DFT results

* AuAg$_{2}$ in Immm, (100) facet, film thickness 5.7 Å: DFT (r2SCAN) (remark: doubtful) mean density of states in a window of roughly ±0.2 eV centred on E$_{F}$ 0.346 states/eV per atom
* LaAuInGa2 in Imm2: r²SCAN+D3(BJ) calculated bandgap energy 0.00 eV
* In$_{2}$Ga$_{3}$P$_{4}$As in Imm2: PET-OMAD-S (machine-learned potential) average volume per atom 22.6 Å3/atom
* Hf3Ni2Si4 in C2/m: AM05 mean density of states in a window of roughly ±0.4 eV centred on E$_{F}$ 0.367 states/eV per atom
* CaLa$_{2}$O$_{4}$ in Fd$\bar{3}$m: SCAN+rVV10 calculated largest energy gap near the Fermi level 4.280 eV, calculated gap between the highest occupied and lowest unoccupied levels 4.280 eV
* HfAuN in R$\bar{3}$m: SevenNet-l3i5 (machine-learned potential) Hill-averaged shear modulus G$_{H}$ 35.25 GPa, modulus of elasticity (Hill average) 97.51 GPa, elastic constant C$_{11}$ 188.6 GPa, elastic constant C$_{12}$ 133.7 GPa, elastic constant C$_{13}$ 109.2 GPa, elastic constant C$_{33}$ 176.3 GPa
* NaAgN2O4 in Fdd2, (100) surface, 9.6 Å film: TASK electron affinity χ 2.93 eV
* Cd$_{2}$SnGeAs$_{4}$ in I$\bar{4}$2m, (100) facet, film thickness 8.8 Å: r²SCAN+D3(BJ)-ATM (remark: doubtful: it includes the strain energy of another functional's geometry) surface energy per unit area 0.79 J/m^2
* ScZr$_{4}$Ru$_{5}$ in P4/mmm: DFT (r2SCAN) length of lattice vector a 3.251 Å, cell parameter along the c axis 16.23 Å, density 8.857 g/cm3, average nearest-neighbor distance 2.791 Å, shortest interatomic contact 2.762 Å
* HfTi2Co2Li3 in Ama2: OFR2 (remark: doubtful: it includes the strain energy of another functional's geometry) mixing energy relative to Hf$_{3}$Co$_{2}$Li$_{3}$ and Ti$_{3}$Co$_{2}$Li$_{3}$ in the P$\bar{6}$2m structure 14.36 meV/atom
* Co$_{4}$NiAl$_{5}$ in P4/mmm, (110) facet, film thickness 8.0 Å: HSEsol mean density of states in a window of roughly ±0.2 eV centred on E$_{F}$ 0.293 states/eV per atom
* TaWS$_{2}$Se$_{2}$ in P3m1, $\mathrm{Sb_{W}}$, on 1 of 4 sublattice sites: TPSS mean density of states in a window of roughly ±0.4 eV centred on E$_{F}$ 0.452 states/eV per atom
* Y$_{3}$Co$_{2}$Al$_{9}$ in C2/m, neutral $\mathrm{Al_{Y}}$ (12-fold site), 28 atoms/cell: TM mean density of states in a window of roughly ±0.4 eV centred on E$_{F}$ 0.423 states/eV per atom
* YPd$_{6}$Sb in P4/mmm: DFT (r2SCAN) mean density of states in a window of roughly ±0.4 eV centred on E$_{F}$ 0.434 states/eV per atom
* Ca$_{4}$MnHgO$_{6}$ in C2/m: PBEsol+SOC maximum local spin moment 4.325 Bohr magnetons, largest magnitude of the atomic orbital moment μ$_{L}$ 0.002 Bohr magnetons
* Ru$_{2}$Al$_{3}$ in I4/mmm, $\mathrm{As_{Al}}$ (next to 6 Al and 8 Ru), dopant: As, 16.7%: DFT (r2SCAN) (remark: doubtful: the average over energy may be far from the value at the Fermi level itself, and can even change the other way) mean density of states in a window of roughly ±0.4 eV centred on E$_{F}$ 0.303 states/eV per atom